Computed values

r²SCAN run on YZn2In2 [I4/mmm] finished: minimum Zn–Zn interatomic distance = 2.33 Å, minimum Zn–In interatomic distance = 2.74 Å, minimum Y–Zn interatomic distance = 3.25 Å
r²SCAN+rVV10 run on Ga2SbS4 [I4/m] finished: minimum Ga–S interatomic distance = 2.29 Å, minimum Sb–S interatomic distance = 2.77 Å
r²SCAN run on YPd3Sn2 [P63/mmc] finished: minimum Pd–Sn interatomic distance = 2.70 Å, minimum Y–Pd interatomic distance = 3.06 Å
r²SCAN run on Sc2Ru5ZnSi2 [P4/mbm] finished: minimum Ru–Si interatomic distance = 2.34 Å, minimum Ru–Zn interatomic distance = 2.61 Å, minimum Sc–Si interatomic distance = 2.69 Å
r²SCAN run on RaPd(IO3)4 [P1] finished: minimum I–O interatomic distance = 1.80 Å, minimum Pd–O interatomic distance = 2.00 Å, minimum Ra–O interatomic distance = 2.81 Å
r²SCAN run on YBiO4 [P21/c] finished: minimum Bi–O interatomic distance = 2.06 Å, minimum Y–O interatomic distance = 2.23 Å
r²SCAN run on Ru2MoAl [P4/mmm] finished: minimum Ru–Al interatomic distance = 2.59 Å, minimum Ru–Mo interatomic distance = 2.67 Å
r²SCAN run on K3NaHf2O6 [C2/m] finished: minimum Hf–O interatomic distance = 2.12 Å, minimum Na–O interatomic distance = 2.40 Å, minimum K–O interatomic distance = 2.56 Å